DFT results

Compound & Symmetry & Functional & Result \\
\hline
Ni2 Si3 Sn1 Sr2 & Cm & r2SCAN & mean distance from Si to its 3 nearest neighbours 2.415 Å \\
Ge3 Hf3 Ni2 Si1 & Cm & r2SCAN & mean distance from Si to its 3 nearest neighbours 2.358 Å; mean distance from Ge to its 3 nearest neighbours 2.365 Å \\
Ge1 La2 Pt2 Si3 & Amm2 & r2SCAN & mean distance from Si to its 3 nearest neighbours 2.459 Å \\
Ca2 Ge1 Pt2 Si1 & P2$_{1}$ & r2SCAN & mean distance from Si to its 3 nearest neighbours 2.295 Å; mean distance from Ge to its 3 nearest neighbours 2.393 Å \\